DFT-r2SCAN gives HoNa3Si2O7 (No. 176) an electron density-of-states effective mass of 0.52 m₀, a N_c at 300 K of 9.3e+18 per cm³, an E_CB2 − E_CB1 of 0.63 eV, an effective hole mass of 24 m₀, a valence-band density-of-states effective mass of 22 m₀ and a VB effective density of states at 300 K of 2.5e+21 per cm³. r²SCAN+U+rVV10 predicts that MgNiBr4 (R-3m) has a calculated band gap E_g of 2.61 eV. DFT-r2SCAN gives IrRuLaBa3O9 (No. 186) an average net Bader charge per Ba atom of 1.61 e, an average net Bader charge per La atom of 2.07 e, an average net Bader charge per Ru atom of 1.99 e, an average net Bader charge per Ir atom of 1.73 e and an average net Bader charge per O atom of -1.18 e. DFT-r2SCAN gives Mn2LaSi3 (No. 63) a n(Si 3p) per atom summed over filled states of 2.8 and a barycentre of the filled part of the Si 3p band referenced to the Fermi energy of -4.04 eV. DFT-r2SCAN predicts that WNi2Si3 (Pmc21) has a plasma energy of 3.64 eV, a root-mean-square Fermi velocity of 5.63 ×10⁵ m/s, a product of resistivity and mean free path of 22.1 ×10⁻¹⁶ Ω m², a plasma frequency along the direction where it is lowest of 1.58 eV, a maximum plasma frequency of 4.55 eV and a product of resistivity and electron mean free path along the most favourable axis of 15.2 ×10⁻¹⁶ Ω m². DFT-r2SCAN gives MgInSn4 (C2/m) a 5s-projected local density of states at the Fermi level per eV per indium atom of 0.11, a 5p-projected local density of states at the Fermi level per eV per indium atom of 0.29, a 5s-projected local density of states at the Fermi level per eV per tin atom of 0.078 and a 5p-projected local density of states at the Fermi level per eV per tin atom of 0.46. DFT-r2SCAN predicts that KNa(BH4)2 (R-3m) has an enthalpy of formation of -0.42 eV atom⁻¹. DFT-r2SCAN gives BaPd2GeAs (I4/mmm) a calculated band gap E_g of 0.00 eV.